When the (10-12) surface of CuZr2N3 [P63/mmc] is calculated with r2SCAN, the surface energy per unit area is 1.82 J m-2.

We ran r2SCAN on the YHg2(10-11) surface [#191] and found that its surface energy per unit area is 0.84 J m-2.

In the lab, MgAl2O4 (spinel, Fd-3m) shows a mean surface energy of 1.8 J/m² (surface enthalpy, average over faces, derived indirectly, oxide melt solution calorimetry). We ran r2SCAN on the calcium ferrite-type magnesium aluminate(001) surface and found that its surface energy per unit area is 1.18 J m-2.

We ran r2SCAN on the Mn2Cu3Ga(01-15) surface [#166] and found that its surface energy per unit area is 1.73 J m-2.

We ran r2SCAN on the Nb2V4InSn(113) surface [#123] and found that its surface energy per unit area is 1.94 J m-2.

When the PdPb2Se(0001) surface [#166] is calculated with r2SCAN+rVV10, the surface energy per unit area is 0.47 J m-2.

We ran r2SCAN on the Co2Be(107) surface [#139] and found that its surface energy per unit area is 2.73 J m-2.

We ran r2SCAN+rVV10 on the CaPb3Se4(310) surface [#221] and found that its surface energy per unit area is 0.49 J m-2.